Calculated properties

ordered V₃Te₀.₅Se₀.₅ (#148) was studied in PBEsol, where its calculated bandgap equals 0.00 eV.

ZrInAl₂ (#123) was studied in PBEsol, where its average volume per atom equals 18.5 Å^3/atom.

Within HSE06, LaY₃Zn₃Ga (#166) (R3̄m-type order, 50% pairs of dissimilar atoms) is found to have a density of states N(E) averaged over approximately E_F ± 0.4 eV of 0.647 states/eV per atom.

La₃FeIn (#221) was studied in PET-OMat-S (machine-learned potential), where its shear modulus (VRH average) equals 9.99 GPa, its Hill-averaged Young's modulus equals 27.52 GPa, its C11 equals 47.39 GPa, its C12 equals 32.35 GPa, its C44 equals 12.08 GPa and its polycrystalline Poisson's ratio ν (Hill average) equals 0.377.

K2SnCl4I2 (I4/mmm) was studied in r2SCAN, where its crystal density equals 3.271 g cm⁻³, its mean distance to the closest neighbouring atom equals 2.821 Å, its lattice parameter a equals 7.420 Å, its c equals 10.93 Å and its ⟨d⟩ from the K site to its 12 NNs equals 3.765 Å.

Within SOGGA, La₂FeRhO₆ (#148) is found to have a net magnetization of 0.50 μ_B/atom.

Within N12, AgAl₂S₄ (#111) (+1% isotropic strain within the (001) plane) is found to have a density of states N(E) averaged over approximately E_F ± 0.2 eV of 0.665 states/eV per atom, a strain energy E_s of 1.016 meV per atom and a mean in-plane stress σ_∥ (positive = tensile) of 0.821 GPa.

Within PBEsol, RhMgIn₃ (#221) (remark: without LO-TO splitting) is found to have a maximum zone-center phonon frequency (no LO-TO splitting) of 267 1/cm.

CsPbI₂Br (#47) was studied in PBEsol+D3(BJ), where its calculated lowest direct band-gap energy E_dir equals 2.107 eV.

CsLaSn₂O₆ (#123) (-1.5% [001] uniaxial strain) was studied in r2SCAN, where its calculated bandgap equals 1.84 eV.

Mg₂CdY₃Cu₃ (#38) (-2.25% isotropic strain within the (001) plane) was studied in r2SCAN, where its calculated bandgap equals 0.00 eV.

RbAlS₂ (#15) was studied in HSE06, where its calculated lowest direct band-gap energy E_dir equals 4.383 eV, its optical transition energy (median) equals 8.540 eV and its ΔE (vs. Immm phase) equals -17.98 meV per atom.

CsBH₂F₂ (#44) was studied in PBEsol, where its average volume per atom equals 17.0 Å^3/atom.

Within r2SCAN, Zn₄MnSe₄Te (#82) is found to have a Debye temperature from elastic constants of 253.0 K.

VWB4 (Pmma) was studied in SG4, where its calculated bandgap equals 0.00 eV.

Within SOGGA, MgNiGe₂ (#63) is found to have an enthalpy of formation of -0.25 eV atom⁻¹.

Within HSE06, Cd3Zn4Te7 (Cm) is found to have a lattice parameter a of 14.81 Å, a unit-cell parameter b of 4.460 Å, a c of 13.46 Å, a crystal density of 5.604 g cm⁻³, a mean distance to the closest neighbouring atom of 2.699 Å and a β (conventional cell) of 95.91 deg.

Within optB88-vdW, Sc₃Hf₂N₄ (#166) (+1% [0001] uniaxial strain) is found to have a density of states N(E) averaged over approximately E_F ± 0.2 eV of 0.332 states/eV per atom.

Within SCAN+rVV10, GdPdBi (#131) is found to have a density of states N(E) averaged over approximately E_F ± 0.4 eV of 0.627 states/eV per atom, a spin polarisation in the vicinity of the Fermi level of 16.80 % and a highest spin magnetic moment among all atomic sites of 7.046 Bohr magnetons.

Within HSE06, CaMgO2 (Pmmn) is found to have a lattice parameter a of 3.148 Å, a unit-cell parameter b of 4.605 Å, a c of 6.402 Å, a crystal density of 3.449 g cm⁻³ and a mean distance to the closest neighbouring atom of 2.173 Å.

Co4PtNi4 (I4/mmm) (-2.4% uniaxial strain along [100]) was studied in EAM (force field), where its average volume per atom equals 11.2 Å^3/atom.

V₃Co₇ (#12) was studied in PET-OMAD-S (machine-learned potential), where its average volume per atom equals 10.6 Å^3/atom.

Within LDA, Ta₂SnS₂Se₄ (#156) is found to have a density of states N(E) averaged over approximately E_F ± 0.2 eV of 0.575 states/eV per atom.

MgSn₃O₄ (#99) (pressurized to 2 GPa) was studied in AM05, where its calculated bandgap equals 0.65 eV.

Within PBEsol, Ba₂NiAl (#160) is found to have a density of states N(E) averaged over approximately E_F ± 0.2 eV of 1.075 states/eV per atom and an average Fermi velocity of 2.965 10⁵ m/s.

Within PBEsol, TiCo2 (Cmmm) is found to have an enthalpy of formation of -0.35 eV atom⁻¹.

Fe5Pt4Ni (P4/mmm) was studied in r2SCAN, where its average volume per atom equals 13.4 Å^3/atom.

Cu2Bi2TiO4SeS (Cmcm) was studied in MACE-MPA-0 (machine-learned potential), where its wavenumber of the lowest-lying optical phonon at the Brillouin zone centre (negative if imaginary) equals -146.9 1/cm.

Ti₆Ga₂S (#225) was studied in HSE06 (remark: doubtful: the gap is so narrow that the bands may be crossed or inverted), where its calculated bandgap equals 0.07 eV.

In₂S₂Te (#160) was studied in optB88-vdW, where its average volume per atom equals 26.2 Å^3/atom.

Within HSEsol, RbTaI₆ (#166) is found to have a calculated lowest direct band-gap energy E_dir of 2.003 eV and a hole eff. mass (directional harmonic avg.) of 1.422 m0.

Within PBEsol+DMFT, Rh6IrPt (P4/mmm) is found to have a largest long-lived d-shell local moment in the paramagnetic state of 0.148 Bohr magnetons, a maximum instantaneous local moment of a d shell of 1.319 Bohr magnetons and a quasiparticle mass renormalisation of 1.179.